{"compound": "melt-quenched amorphous InGaZnO4 (quench rate 3 K/ps)", "system": "O atom (bonded to 4 In; to 4 In and 1 Zn without the defect; 2.61 Å from the defect) at an O vacancy holding one H (charge +1; as H on metal; the missing O was bonded to 2 In and 1 Ga; nearest metals Ga at 1.9 Å, In at 2.0 Å, In at 2.4 Å, Ga at 3.3 Å and Zn at 3.4 Å)", "method": "HSE06 on r2SCAN geometries", "remark": "such values missed their lab check; a learned potential made the glass", "quadrupole coupling C_Q of ¹⁷O [MHz]": 3.14}
{"compound": "amorphous mixed oxide of indium, gallium and zinc in the atomic proportions 10:1:1", "system": "O atom (bonded to 4 In; 2.65 Å from the defect) at interstitial H (charge -1; as a hydroxyl; nearest metals Ga at 2.4 Å, In at 2.4 Å, Zn at 2.6 Å, In at 2.8 Å and In at 3.1 Å)", "method": "LAK on r2SCAN geometries", "remark": "such values missed their lab check; a learned potential made the glass; metals trap two of the electrons, and in HSE06 such forms are almost never as stable as charge +1; includes a lasting rearrangement of the glass", "quadrupole coupling C_Q of ¹⁷O [MHz]": -2.99}
{"compound": "amorphous mixed oxide of indium, gallium and zinc in the atomic proportions 2:1:1", "system": "O atom (bonded to 1 In, 1 Ga and 1 Zn at 1.79 to 2.05 Å), undefected host, quenched structure no. 2", "method": "DFT (r2SCAN)", "remark": "such values missed their lab check; a learned potential made the glass", "quadrupole coupling C_Q of ¹⁷O [MHz]": 5.42, "field-gradient asymmetry η": 0.74}
{"compound": "amorphous mixed oxide of indium, gallium and zinc in the atomic proportions 5:1:3", "system": "O atom (bonded to 2 In and 1 Zn; to 3 In and 1 Zn without the defect; 2.76 Å from the defect) at an O vacancy (charge +2; the missing O was bonded to 3 In; nearest metals In at 2.3 Å, In at 2.6 Å, In at 2.6 Å, Zn at 2.9 Å and In at 2.9 Å)", "method": "DFT (r2SCAN)", "remark": "such values missed their lab check; a learned potential made the glass", "quadrupole coupling C_Q of ¹⁷O [MHz]": 4.10, "field-gradient asymmetry η": 0.38}